Simulation summary

Nd2O6W in P212121, #19 by Meep, on r2SCAN+U with the gap of HSE06 -> 193 nm extinction ratio as a wire-grid polarizer 46.0 dB, WGP transmittance at 193 nm 28 %
As2Hg3S6 in P-3, #147 by Meep, on r2SCAN+rVV10 with the gap of HSE06 -> 193 nm extinction ratio as a wire-grid polarizer 28.5 dB, WGP transmittance at 193 nm 28 %
Li2SnSe2Cl2 in R-3m, gap: own, wavelength: 193, period: 100, width: 30, height: 150 by Meep, on r2SCAN -> 193 nm extinction ratio as a wire-grid polarizer 24.9 dB, WGP transmittance at 193 nm 28 %
Mn4Ni8OS11 in P63mc, #186, gap: HSE06, wavelength: 193, period: 100, width: 30, height: 150 by Meep, on r2SCAN with the gap of HSE06 -> 193 nm extinction ratio as a wire-grid polarizer 36.6 dB, WGP transmittance at 193 nm 25 %
ZnTa2O6 in Pbcn by Meep, on r2SCAN with the gap of HSE06 -> 193 nm extinction ratio as a wire-grid polarizer 37.6 dB, WGP transmittance at 193 nm 16 %
Al2O5V in Cmcm, #63 by Meep, on r2SCAN+U with the gap of HSE06 -> 193 nm extinction ratio as a wire-grid polarizer 12.4 dB, WGP transmittance at 193 nm 49 %
AgI in F-43m, #216 by Meep, on r2SCAN+rVV10 with the gap of HSE06 -> 193 nm extinction ratio as a wire-grid polarizer 38.0 dB, WGP transmittance at 193 nm 19 %
CuNd2O4 in Cmce, #64 by Meep, on r2SCAN+U with the gap of HSE06 -> 193 nm extinction ratio as a wire-grid polarizer 5.6 dB, WGP transmittance at 193 nm 67 %
AlBi2Ga in I-42d, #122 by Meep, on r2SCAN -> 193 nm extinction ratio as a wire-grid polarizer 8.9 dB, WGP transmittance at 193 nm 27 %
Ti3Ta2V4WO20 in Cmmm by Meep, on r2SCAN+U with the gap of HSE06 -> 193 nm extinction ratio as a wire-grid polarizer 46.2 dB, WGP transmittance at 193 nm 27 %
Na2PdS2 in Cmc21, #36, gap: HSE06, wavelength: 193, period: 100, width: 30, height: 150 by Meep, on PBEsol with the gap of HSE06 -> 193 nm extinction ratio as a wire-grid polarizer 27.2 dB, WGP transmittance at 193 nm 28 %
NbO8V3 in Immm, #71 by Meep, on r2SCAN+U with the gap of HSE06 -> 193 nm extinction ratio as a wire-grid polarizer 35.7 dB, WGP transmittance at 193 nm 27 %
Al8Nb5O48Sr16Ta3 in R-3m, #166 by Meep, on r2SCAN with the gap of HSE06 -> 193 nm extinction ratio as a wire-grid polarizer 41.3 dB, WGP transmittance at 193 nm 26 %
GaAl2SI5 in P-1, gap: HSE06, wavelength: 193, period: 100, width: 30, height: 150 by Meep, on r2SCAN with the gap of HSE06 -> 193 nm extinction ratio as a wire-grid polarizer 33.1 dB, WGP transmittance at 193 nm 30 %
GdKS2 in R-3m, #166, gap: HSE06, wavelength: 193, period: 100, width: 30, height: 150 by Meep, on r2SCAN with the gap of HSE06 -> 193 nm extinction ratio as a wire-grid polarizer 30.3 dB, WGP transmittance at 193 nm 29 %
GaHfNbO6 in P42nm by Meep, on r2SCAN with the gap of HSE06 -> 193 nm extinction ratio as a wire-grid polarizer 28.7 dB, WGP transmittance at 193 nm 28 %
Cd2O7V2 in C2/m, #12, gap: HSE06, wavelength: 193, period: 100, width: 30, height: 150 by Meep, on r2SCAN with the gap of HSE06 -> 193 nm extinction ratio as a wire-grid polarizer 23.0 dB, WGP transmittance at 193 nm 35 %
BaFe2S3 in Pmc21, #26, gap: HSE06, wavelength: 193, period: 100, width: 30, height: 150 by Meep, on r2SCAN with the gap of HSE06 -> 193 nm extinction ratio as a wire-grid polarizer 41.4 dB, WGP transmittance at 193 nm 27 %
NbVO3F in Cc by Meep, on r2SCAN+U with the gap of HSE06 -> 193 nm extinction ratio as a wire-grid polarizer 33.2 dB, WGP transmittance at 193 nm 29 %
Br6Cd2Zn in P-31m, #162 by Meep, on r2SCAN with the gap of HSE06 -> 193 nm extinction ratio as a wire-grid polarizer 35.1 dB, WGP transmittance at 193 nm 24 %
MoOs6 in P63/m, #176 by Meep, on r2SCAN -> 193 nm extinction ratio as a wire-grid polarizer 18.7 dB, WGP transmittance at 193 nm 42 %
AsO16Sb7Zn4 in Pm, #6 by Meep, on r2SCAN+rVV10 with the gap of HSE06 -> 193 nm extinction ratio as a wire-grid polarizer 33.0 dB, WGP transmittance at 193 nm 29 %
H5HoNiSr in P213, #198 by Meep, on r2SCAN with the gap of HSE06 -> 193 nm extinction ratio as a wire-grid polarizer 39.1 dB, WGP transmittance at 193 nm 29 %
GaIn15N16O4Zn4 in P1, #1 by Meep, on r2SCAN+rVV10 with the gap of HSE06 -> 193 nm extinction ratio as a wire-grid polarizer 53.5 dB, WGP transmittance at 193 nm 27 %
AuO4Pd3 in Cmmm, #65 by Meep, on r2SCAN -> 193 nm extinction ratio as a wire-grid polarizer 27.5 dB, WGP transmittance at 193 nm 28 %
Ba3O9Y4 in R32, #155 by Meep, on r2SCAN with the gap of HSE06 -> 193 nm extinction ratio as a wire-grid polarizer 12.4 dB, WGP transmittance at 193 nm 45 %
GeS2Se12Si6 in I-4, #82, gap: HSE06, wavelength: 193, period: 100, width: 30, height: 150 by Meep, on r2SCAN with the gap of HSE06 -> 193 nm extinction ratio as a wire-grid polarizer 41.1 dB, WGP transmittance at 193 nm 26 %
Se2Si in I-42d, #122 by Meep, on r2SCAN with the gap of HSE06 -> 193 nm extinction ratio as a wire-grid polarizer 27.0 dB, WGP transmittance at 193 nm 29 %
AlNbO6Sn in P42nm, #102 by Meep, on r2SCAN with the gap of HSE06 -> 193 nm extinction ratio as a wire-grid polarizer 25.3 dB, WGP transmittance at 193 nm 28 %
Na2Te2V in R-3m, #166 by Meep, on r2SCAN with the gap of HSE06 -> 193 nm extinction ratio as a wire-grid polarizer 29.3 dB, WGP transmittance at 193 nm 27 %
CoPRuSi in Pmn21, #31 by Meep, on r2SCAN -> 193 nm extinction ratio as a wire-grid polarizer 28.0 dB, WGP transmittance at 193 nm 31 %
Ge2N4Sn in R-3m, #166 by Meep, on r2SCAN with the gap of HSE06 -> 193 nm extinction ratio as a wire-grid polarizer 16.0 dB, WGP transmittance at 193 nm 21 %